Calculated properties

When a w-AlN(10-10) slab (10.8-Å-thick slab) is calculated with PBEsol+D3(BJ) (remark: doubtful: it includes the strain energy of another functional's geometry), the surface energy σ is 2.73 J/m^2. When an IrPtGe₂(100) slab (space group Pmn2₁) (9.1-Å-thick slab) is calculated with PBEsol, the surface energy σ is 1.82 J/m^2. We ran SevenNet-0 (machine-learned potential) on a Th₃Si₂(101) slab (space group P4/mbm) (3.6-Å-thick slab) and found that its surface energy σ is 1.34 J/m^2. When the (0001) surface of Pb3Sn (space group P63/mmc) (5.6 Å film) is calculated with CHGNet 0.3.0 (machine-learned potential), the surface energy σ is 0.14 J/m^2. When a Mg₄S₃Te(11-20) slab (space group P3m1) (4.2-Å-thick slab) is calculated with rSCAN (remark: doubtful: it includes the strain energy of another functional's geometry), the surface energy σ is 0.39 J/m^2. We ran LDA on an orthorhombic NiGe(100) slab (space group Pnma) (10.6-Å-thick slab) and found that its surface energy σ is 2.26 J/m^2. We ran PBEsol on the (001) surface of β-SbO2 (space group C2/c) (14.3 Å film) (remark: doubtful: the cells may differ in a second way, such as a distortion that only some of them made, so their differences needn't come from the stated change) and found that its surface energy σ is 1.56 J/m^2. We ran MACE-MPA-0 (machine-learned potential) on a wurtzite GaN(10-10) slab (8.4-Å-thick slab) and found that its surface energy σ is 1.49 J/m^2. We ran MEAM (force field) on the (100) surface of CoCu2 (space group C2/m) (6.1 Å film) and found that its surface energy σ is 1.49 J/m^2. When a VCoNiSi₃(11-20) slab (space group R3m) (7.6-Å-thick slab) is calculated with PBE (remark: doubtful: it includes the strain energy of another functional's geometry), the surface energy σ is 1.98 J/m^2. When the (110) surface of YCu (space group Pm-3m) (9.7 Å film) is calculated with r2SCAN, the surface energy σ is 1.17 J/m^2. We ran r2SCAN+rVV10 on a TiPdSi₂(100) slab (space group Pmn2₁) (5.9-Å-thick slab) (remark: doubtful: it includes the strain energy of another functional's geometry) and found that its surface energy σ is 1.46 J/m^2.